| crystal | space group | case | functional | remark | result |
|---|---|---|---|---|---|
| Zr5AgIn4 | P4/mmm | (101) face, 9.2 Å slab | HSE06 | - | calculated band gap 0.00 eV |
| ordered CdS0.25Se0.25Te0.5 | Amm2 | bromine dopant on a selenium site (Br_Se), 1 of 4 replaced | SevenNet-0 (machine-learned potential) | - | ΔE_sub -0.42 eV |
| Cs2PtCl4 | P4/mmm | neutral chlorine vacancy (V_Cl), calculated in a cell of 28 atoms | r2SCAN | - | average outward displacement of the defect's nearest neighbors 0.068 Å; largest atomic shift in the host crystal 0.225 Å |
| La4Cu3S4O4 | Fmm2 | neutral oxygen vacancy (V_O) (site 2 of 2), 30-atom supercell, elemental reference states | HSE06 | doubtful: it includes the strain energy of another functional's geometry | E_f 2.07 eV |
| Sr4ZnIn3 | P4/mmm | (110) face, 11.1 Å slab | r2SCAN | doubtful | D(E) averaged from about 0.2 eV below to about 0.2 eV above E_F 0.520 states/eV per atom |
| M'-type GdTaO4 | - | (010) face, 16.4 Å slab | SevenNet-0 (machine-learned potential) | - | γ_surf 0.62 J/m^2 |
| VCr | Cmmm | - | r2SCAN+rVV10 | - | D(E) averaged from about 0.2 eV below to about 0.2 eV above E_F 0.901 states/eV per atom; average Fermi velocity 4.615 10⁵ m/s |
| BaSc2ZrO6 | Pmn21 | Pb substituting for Ba, 1 in 4 | r2SCAN | - | ΔE_sub 3.92 eV |